First-principles data

formula & symmetry & functional & shear modulus [GPa] & Young's modulus [GPa] & Poisson's ratio (μ) & ρ_calc [g/cm^3] & incompressibility K [GPa] & universal anisotropy \\
\hline
La2Pt4Al3Sn & P-4m2 & r2SCAN & 28.1 & 78.4 & 0.39 & 10.3 & 123 & 1.6 \\
K3Cu3P2 & R-3m & r2SCAN & 13.8 & 35.8 & 0.30 & 3.32 & 29.5 & 3.0 \\
Mo2Rh & I4/mmm & r2SCAN & 73.9 & 204 & 0.38 & 10.9 & 280 & 9.2 \\
Zr3C2N & C2/c & r2SCAN & 185 & 443 & 0.20 & 6.77 & 242 & 0.01 \\
CaBi3Ru4O14 & C2 & r2SCAN & 88.0 & 221 & 0.25 & 7.90 & 150 & 0.05 \\
MoRu3 & Imm2 & r2SCAN & 171 & 436 & 0.27 & 11.9 & 319 & 0.05 \\
TiMo3As4 & Pm & r2SCAN & 86.4 & 219 & 0.27 & 8.00 & 156 & 0.74 \\
VPt8 & I4/mmm & r2SCAN & 89.0 & 241 & 0.35 & 19.9 & 273 & 0.31 \\